We ran HSE06 hybrid DFT on C10H16Br4Se in C2/c and found that its theoretical direct band gap is 3.86 eV and its theoretical Eg^SOC is 3.75 eV.
We ran HSE06 hybrid DFT on SrCaTiO4 in I4mm and found that its theoretical direct band gap is 3.72 eV and its theoretical Eg^SOC is 3.48 eV.
When LaGdV2O8 in I-4m2 is calculated with HSE06 hybrid DFT, the theoretical direct band gap is 4.51 eV.
We ran r2SCAN meta-GGA on Na3CeHo2S6 in C2/m (remark: 4f levels left out) and found that its theoretical direct band gap is 0.84 eV.
We ran HSE06 hybrid DFT on C18H14CuN8 in P-1 and found that its theoretical direct band gap is 4.02 eV.
We ran HSE06 hybrid DFT on CaGeIrO6 in P-31c and found that its theoretical direct band gap is 1.87 eV.
When AlV4S8 in F-43m is calculated with HSE06 hybrid DFT, the theoretical direct band gap is 0.99 eV.
We ran HSE06 hybrid DFT on EuGeSbO6 in P312 and found that its theoretical direct band gap is 3.37 eV.
When RbMnHfF7 in Cmcm is calculated with r²SCAN+U, the theoretical direct band gap is 5.29 eV and the theoretical Eg^SOC is 5.29 eV.
We ran HSE06 hybrid DFT on LaBN2 in R-3c and found that its theoretical direct band gap is 3.09 eV and its theoretical Eg^SOC is 3.07 eV.
We ran GW (G₀W₀@r²SCAN) on PtGeSe4 in C2/m and found that its theoretical direct band gap is 1.42 eV, its renormalisation factor Z at the valence-band maximum is 0.75, its QP weight at the CBM is 0.76, its theoretical Eg^SOC is 1.06 eV and its theoretical spin-orbit-corrected direct band-gap energy is 1.37 eV.
Experimentally, ZnSe (cubic, F-43m) has a band gap of 2.67 eV (300 K). Experimentally, ZnSe (sphalerite, F-43m) has a band gap of 2.58 eV (at Γ). We ran HSE06 hybrid DFT on 4H-ZnSe in P63mc and found that its theoretical direct band gap is 2.44 eV, its theoretical Eg^SOC is 2.30 eV and its theoretical spin-orbit-corrected direct band-gap energy is 2.30 eV.
We ran r²SCAN+U on NaCu2NiCl6 in P-1 and found that its theoretical direct band gap is 0.09 eV.
When K6Ti2OS6 in P21/c is calculated with HSE06 hybrid DFT, the theoretical direct band gap is 3.65 eV and the theoretical Eg^SOC is 3.65 eV.
When RbAgThTe3 in Cmcm is calculated with r²SCAN+rVV10, the theoretical direct band gap is 1.67 eV and the theoretical Eg^SOC is 1.44 eV.
When MgZnMo2N4 in P-3m1 is calculated with r2SCAN meta-GGA, the theoretical direct band gap is 1.98 eV.
We ran HSE06 hybrid DFT on AuCl3 in P21/c and found that its theoretical direct band gap is 2.52 eV, its theoretical Eg^SOC is 2.40 eV and its theoretical spin-orbit-corrected direct band-gap energy is 2.52 eV.
We ran r²SCAN+rVV10 on Os(NH3)4(NO)Cl3 in I4mm and found that its theoretical direct band gap is 2.76 eV and its theoretical Eg^SOC is 2.61 eV.
When CuMgPdF6 in P42nm is calculated with HSE06 hybrid DFT, the theoretical direct band gap is 3.59 eV.
When Rb2NaAsCl6 in I4/m is calculated with HSE06 hybrid DFT, the theoretical direct band gap is 4.25 eV and the theoretical Eg^SOC is 4.04 eV.
We ran HSE06 hybrid DFT on CON6 in Pnma and found that its theoretical direct band gap is 4.94 eV and its theoretical Eg^SOC is 4.94 eV.
When C15H10N2O2S in Cc is calculated with r²SCAN+rVV10, the theoretical direct band gap is 3.06 eV.
When Rb2Rh(IO3)6 in R-3 is calculated with HSE06 hybrid DFT, the theoretical direct band gap is 1.73 eV.
When RbLaPuBr6 in P-31c is calculated with HSE06 hybrid DFT, the theoretical direct band gap is 1.60 eV.